Calculated properties

| crystal | space group | theory | result |
|---|---|---|---|
| Mg4SiGeO8 | F-43m | rigid-ion Morse (force field) | polycrystalline shear modulus in the Voigt-Reuss-Hill approximation 89.30 GPa; Young's modulus E in the Hill approximation 228.8 GPa; largest normal-mode wavenumber at the simulation cell's Brillouin-zone center 895.5 1/cm; Mg2SiO4–Mg2GeO4 mixing energy (Fd-3m endmembers as reference) 4.809 meV per atom; isotropic Poisson ratio (VRH) 0.281; polycrystalline longitudinal sound velocity 8.729 km/s |
| intermetallic CuNiSn | P4_2/mmc | PET-OMat-S (machine-learned potential) | polycrystalline shear modulus in the Voigt-Reuss-Hill approximation 41.66 GPa; Young's modulus E in the Hill approximation 110.9 GPa; C11 194.5 GPa; C12 22.42 GPa; C13 95.53 GPa; C33 193.7 GPa |
| barium magnesium oxide (Ba3MgO) | Pm-3m | SevenNet-l3i5 (machine-learned potential) | polycrystalline shear modulus in the Voigt-Reuss-Hill approximation 9.63 GPa; Young's modulus E in the Hill approximation 22.94 GPa; C11 27.30 GPa; C12 4.94 GPa; C44 8.71 GPa; isotropic Poisson ratio (VRH) 0.192 |
| cobalt hafnium niobium silicide (Co4HfNbSi4) | Cmmm | PET-OMat-S (machine-learned potential) | polycrystalline shear modulus in the Voigt-Reuss-Hill approximation 97.61 GPa; Young's modulus E in the Hill approximation 250.4 GPa; largest normal-mode wavenumber at the simulation cell's Brillouin-zone center 516.3 1/cm; Co2HfSi2–Co2NbSi2 mixing energy (I4/mmm endmembers as reference) -1.397 meV per atom; isotropic Poisson ratio (VRH) 0.283; polycrystalline longitudinal sound velocity 6.412 km/s |
| intermetallic V6CrMo3 | Amm2 | PET-OMat-S (machine-learned potential) | polycrystalline shear modulus in the Voigt-Reuss-Hill approximation 34.97 GPa; Young's modulus E in the Hill approximation 99.22 GPa; largest normal-mode wavenumber at the simulation cell's Brillouin-zone center 288.6 1/cm; V3Cr2–V3Mo2 mixing energy (I4/mmm endmembers as reference) 14.23 meV per atom; isotropic Poisson ratio (VRH) 0.419; polycrystalline longitudinal sound velocity 5.693 km/s |
| Cu2TeCl6 | R-3 | DFT-LDA | polycrystalline shear modulus in the Voigt-Reuss-Hill approximation 9.04 GPa; Young's modulus E in the Hill approximation 24.05 GPa; C11 45.98 GPa; C12 20.79 GPa; C13 13.88 GPa |
| Ga2In2AsSb3 | R3m | MACE-MPA-0 (machine-learned potential) | polycrystalline shear modulus in the Voigt-Reuss-Hill approximation 20.52 GPa; Young's modulus E in the Hill approximation 53.43 GPa; C11 77.98 GPa; C12 31.61 GPa; C13 25.14 GPa; C33 84.36 GPa |
| CdZn7S6Se2 | P3m1 | Stillinger-Weber (force field) | polycrystalline shear modulus in the Voigt-Reuss-Hill approximation 32.38 GPa; Young's modulus E in the Hill approximation 85.75 GPa; C11 123.3 GPa; C12 58.27 GPa; C13 57.97 GPa; C33 138.2 GPa |
| NaTlSe2 | R-3m | PET-OMat-S (machine-learned potential) | polycrystalline shear modulus in the Voigt-Reuss-Hill approximation 11.30 GPa; Young's modulus E in the Hill approximation 30.34 GPa; C11 49.63 GPa; C12 36.62 GPa; C13 18.56 GPa; C33 46.42 GPa |
| lutetium molybdenum oxide (Lu2MoO6) | I-42m | PET-OMat-S (machine-learned potential) | polycrystalline shear modulus in the Voigt-Reuss-Hill approximation 52.49 GPa; Young's modulus E in the Hill approximation 139.2 GPa; C11 173.5 GPa; C12 117.3 GPa; C13 97.98 GPa; C33 229.8 GPa |
| ZrVRu2 | P4/mmm | PET-OMat-S (machine-learned potential) | polycrystalline shear modulus in the Voigt-Reuss-Hill approximation 57.16 GPa; Young's modulus E in the Hill approximation 156.3 GPa; C11 329.6 GPa; C12 112.5 GPa; C13 162.3 GPa; C33 242.6 GPa |
| BeCu2SiS4 | I-42m | PET-OMAD-S (machine-learned potential) | polycrystalline shear modulus in the Voigt-Reuss-Hill approximation 44.25 GPa; Young's modulus E in the Hill approximation 114.6 GPa; C11 127.6 GPa; C12 71.73 GPa; C13 75.75 GPa; C33 138.2 GPa |